Computed values

r2SCAN+rVV10 with HSE06 band edges gives hexagonal aluminum nitride (0001)A with a trigonal tin disulfide (0001) overlayer a valence-band offset (film minus the substrate) of 1.54 eV and a conduction-band offset (film minus the substrate) of -1.82 eV.
r2SCAN+rVV10 with HSE06 band edges gives monoclinic AlGa3N4(010) [wurtzite (11-20)] with a tetragonal strontium tungstate (001) overlayer a valence-band offset (film minus the substrate) of -1.87 eV and a conduction-band offset (film minus the substrate) of 0.34 eV.